Computed values

Within rev-vdW-DF2, a 2D slab of ordered In0.5Ga0.5Se (under an in-plane biaxial strain of +0.75%) (remark: doubtful) is found to have an E_vac − E_CBM of 4.91 eV.
A sheet of WSeTe (+1.5% uniaxial strain along a shortest lattice vector) was studied in GGA-PBEsol (remark: doubtful), where its E_vac − E_CBM equals 3.94 eV.
Within GGA-PBEsol, a sheet of CrFeBr6 (+0.8% biaxial strain in its plane) (remark: not the ground state) is found to have an E_vac − E_CBM of 6.15 eV.
A sheet of SnSb2Te4 was studied in RPBE, where its E_vac − E_CBM equals 4.03 eV.
Within DFT-LDA, a 2D slab of antimony(III) telluride is found to have an E_vac − E_CBM of 4.42 eV.
A sheet of Sc2Se2Te (-0.75% biaxial strain in its plane) was studied in GGA-PBE (remark: doubtful), where its E_vac − E_CBM equals 4.94 eV.
A 2D slab of Nb1 Re1 S4 (under an in-plane biaxial strain of +0.8%) was studied in r²SCAN, where its E_vac − E_CBM equals 4.74 eV.
Within RPBE, a 2D slab of S1 Se1 Zr1 (same cell size and shape as SnSSe) (remark: doubtful) is found to have an E_vac − E_CBM of 5.01 eV.
Within HSE06@PBE, a 2D slab of gallium(II) selenide (under an in-plane biaxial strain of +2%) is found to have an E_vac − E_CBM of 3.69 eV.
Within r²SCAN, a sheet of HfSSe (on the lattice of PtSSe) is found to have an E_vac − E_CBM of 5.00 eV.
A 2D slab of tungsten disulphide (same cell size and shape as WSe2) was studied in GGA-PBE, where its E_vac − E_CBM equals 4.59 eV.
A sheet of NiPtO4 (+2% biaxial strain in its plane) was studied in r²SCAN, where its E_vac − E_CBM equals 6.94 eV.
Within GGA-PBEsol, a sheet of PbO (+1% biaxial strain in its plane) is found to have an E_vac − E_CBM of 2.19 eV.
Within GGA-PBEsol, a 2D slab of ordered W0.5Mo0.5S2 is found to have an E_vac − E_CBM of 4.01 eV.
Within r²SCAN, a sheet of Ga2SeS (+1% biaxial strain in its plane) is found to have an E_vac − E_CBM of 3.94 eV.
A 2D slab of ordered W0.5Mo0.5Se2 was studied in GGA-PBE, where its E_vac − E_CBM equals 4.96 eV.
A 2D slab of Bi1 Sb1 Se3 (under an in-plane biaxial strain of +2.4%) was studied in HSE (remark: doubtful), where its E_vac − E_CBM equals 5.37 eV.
A 2D slab of S1 Se1 Sn1 was studied in GGA-PBEsol (remark: doubtful), where its E_vac − E_CBM equals 5.27 eV.
Within rev-vdW-DF2, a 2D slab of Ge1 Sb2 Se2 Te2 (under an in-plane biaxial strain of +2.4%) (remark: doubtful) is found to have an E_vac − E_CBM of 5.87 eV.
Within SCAN, a sheet of BN is found to have an E_vac − E_CBM of 0.83 eV.
A 2D slab of aluminum nitride was studied in GGA-PBE, where its E_vac − E_CBM equals 2.42 eV.
Within SCAN, a 2D slab of Bi1 Ga1 Se2 Te1 (remark: doubtful) is found to have an E_vac − E_CBM of 5.38 eV.
A sheet of In6Se5S was studied in r2SCAN+D3(BJ), where its E_vac − E_CBM equals 4.24 eV.
A 2D slab of Ag1 I2 In1 was studied in PBE+D3(BJ), where its E_vac − E_CBM equals 3.46 eV.